DFT results

compound, case, method, remark, BE(Rh 3d5/2) relative to the Fermi edge with single-line experimental calibration [eV], Rh 3d5/2 core-level shift with respect to the substrate line [eV]
bare Rh(111), "surface Rh atom (bonded to 9 Rh, and to Cl of the adsorbate; level with the adsorbate-free surface's top heavy atom; one of 6 alike) beside intact adsorbed TiCl4, coverage 1.01 per nm²", PBEsol ΔSCF on r²SCAN+rVV10 geometries, "its lab check passed, but had no case like this", 306.82, -0.40